{"compound": "Ga₅As₃Se₃", "space_group": "Pmm2", "method": "HSE06", "HSE06 conduction-band complexity factor": 0.9, "effective mass m* of electrons along the axis of smallest mass from the HSE06 hybrid functional [m₀]": 0.11, "HSE06 electron effective mass along the heaviest direction [m₀]": 0.14, "minimum vertical separation between the two lowest conduction bands near the CBM (HSE06) [eV]": 0.64, "assured HSE06 conduction-band complexity factor": 0.9, "assured conduction-band density of states effective mass at the HSE06 level [m₀]": 0.12}
{"compound": "Ga₂Hf₃", "space_group": "P4/mbm", "method": "r2SCAN", "volume [Å^3/atom]": 19}